Task: estimate the r2SCAN result for N2 Ti1 W1 in Pnma.
Answer: mean atomic volume 10 Å3/atom

Q: What does HSE06 give for In3 P1 S3 in Pmn2$_{1}$?
A: The calculated electronic band gap is 1.8 eV.

Q: What does r2SCAN give for a neutral copper vacancy defect (Vac$_{\mathrm{Cu}}$) in Au3 Ca1 Cu1 Lu3 Si4 in P6$_{3}$/mmc (Cu-rich)?
A: The energy of formation is 1.7 eV.

Q: What does r2SCAN give for a (100)-oriented B4 Re3 surface in Cmcm?
A: The surface formation energy is 3.8 J/m2.

Q: What does r2SCAN give for a (101)-oriented Cu6 Ga6 Hf1 surface in Immm?
A: The r2SCAN molecular adsorption energy of NH$_{3}$ is -1.33 eV.

Task: estimate the r2SCAN result for Mo1 N2 in P6$_{3}$/mmc.
Answer: shear modulus G 217 GPa and elastic modulus (E) 539 GPa

Task: estimate the HSE06 result for Ca2 Cu1 O3 in Immm.
Answer: heat of formation -2.2 eV atom⁻¹

Q: What does r2SCAN give for Zn5Ga10Ge5As6P14 in P1?
A: The heat of formation is -0.4 eV atom⁻¹.

Task: estimate the r2SCAN result for Ba3 Cs2 O20 Re2 W3 in I4$_{1}$/a.
Answer: heat of formation -2.5 eV atom⁻¹

Q: What does r2SCAN give for Ce1 K2 O3 in C2/m?
A: The shear modulus G is 33 GPa and the elastic modulus (E) is 84 GPa.

Task: estimate the r²SCAN+rVV10 result for a (10$\bar{1}$)-oriented Cl6 K2 Pb1 Sn1 surface in P2$_{1}$/c.
Answer: surface formation energy 0.3 J/m2

Task: estimate the r2SCAN result for Al1 Ge1 Se3 Si1 Zr3 in P$\bar{4}$m2.
Answer: ρ$_{calc}$ 6.16 g/cm^3, energy relative to competing phases 7 meV atom⁻¹, crystal binding energy relative to isolated atoms 5.25 eV atom⁻¹ and density of states at the Fermi energy 0.17 per eV per atom